{"compound": "double perovskite Ba2ZnMoO6", "system": "(110) surface plane, film thickness 5.8 Å", "method": "WC", "electron affinity χ [eV]": 3.0}
{"compound": "ordered Sn0.5Si0.5O2", "space_group": "P2_1/c", "system": "(010) surface plane, film thickness 9.1 Å", "method": "PBEsol", "electron affinity χ [eV]": 5.9}
{"compound": "ordered Mg0.5Zn0.5O", "space_group": "R3m", "system": "(11-20) surface plane, film thickness 9.7 Å", "method": "PBE+D3(BJ)", "electron affinity χ [eV]": 3.2}
{"compound": "monoclinic AlNbO4", "system": "(100) surface plane, film thickness 5.8 Å", "method": "HSE06@PBE", "electron affinity χ [eV]": 3.0}
{"compound": "trigonal LiNbO3", "system": "(11-20) surface plane, film thickness 10.3 Å", "method": "PBE", "electron affinity χ [eV]": 3.9, "experimental value": "LiNbO3 (R3c): electron affinity = 1.5 eV"}
{"compound": "ordered Cd0.5Hg0.5Te", "space_group": "P3m1", "system": "(11-20) surface plane, film thickness 11.5 Å", "method": "r2SCAN", "electron affinity χ [eV]": 4.1}
{"compound": "InSbSeTe2", "space_group": "R3m", "system": "2D slab, 1 ML", "method": "PBEsol+D3(BJ)", "remark": "doubtful", "electron affinity χ [eV]": 4.4}
{"compound": "ordered SnS0.5Se0.5", "space_group": "P2_1/m", "system": "2D slab, 1 ML", "method": "LAK", "electron affinity χ [eV]": 3.0}